Calculated properties

Q: What does r²SCAN+U+rVV10 give for Cu2Ge3O8 [C2/m]?
A: The G is 51 GPa and the Young's modulus is 127 GPa.

Task: estimate the r²SCAN+U+rVV10 result for NaNi2ScO6 [Cc].
Answer: formation energy -1.66 eV atom⁻¹

Q: What does r2SCAN give for the Li5Au6Al (121) surface [P2/m]?
A: The surface energy σ is 0.79 J/m2.

Task: estimate the r²SCAN+rVV10 result for Cd2SnGeAs4 [I-4].
Answer: elongation of the equilibrium morphology 1, particle flatness (Wulff model) 1.01, area fraction of the dominant facet family in the Wulff shape 32 %, area-weighted mean surface energy from the Wulff construction 0.73 J/m2, ΔE_f (5 nm particle) -0.004 eV atom⁻¹ and Wulff shape sphericity Ψ 0.96

Task: estimate the HSE06 result for LiCdSiO3(OH) [P21].
Answer: calculated E_g^dir 5.12 eV

Q: What does r2SCAN give for LaRh6GeAs3 [P-6m2]?
A: The formation energy is -0.79 eV atom⁻¹.

Task: estimate the r2SCAN result for MgTiO3 [P21/c].
Answer: formation energy -3.17 eV atom⁻¹
Experimentally, MgTiO3 (R-3) has a formation enthalpy of -1571.1 kJ/mol (298 K).

Task: estimate the r2SCAN result for CoGaAl2O6 [Cm].
Answer: calculated E_gap 1.80 eV

Task: estimate the HSEsol result for Cd3SnAsPSe2 [Pmm2].
Answer: total magnetic moment per atom 0.00 Bohr magnetons per atom

Task: estimate the HSE06 result for Yb4Mg2Sb2S3 [P-3m1].
Answer: calculated E_gap 0.66 eV

Q: What does r2SCAN give for Sc4Ti2C5 [C2/m]?
A: The G is 104 GPa and the Young's modulus is 253 GPa.

Q: What does PBEsol give for Zr6AgAu2 [Fmmm]?
A: The density is 9.44 g cm⁻³, the E_hull (compound itself excluded from the hull) is 31 meV per atom and the N(E_F) is 0.56 per eV per atom.

Q: What does r2SCAN give for NaGe28MoTe6Se24 [P1]?
A: The cell volume per atom is 24.7 Å^3/atom.

Task: estimate the r2SCAN result for Ba3Sc2Te2O12 [Pn-3m].
Answer: total magnetic moment per atom 0.00 Bohr magnetons per atom

Task: estimate the HSE06 result for Rb3NbTeS3 [F-43m].
Answer: calculated E_gap 2.43 eV

Task: estimate the r²SCAN+rVV10 result for BaAl2As2 [P63/mmc].
Answer: G 39 GPa and Young's modulus 96 GPa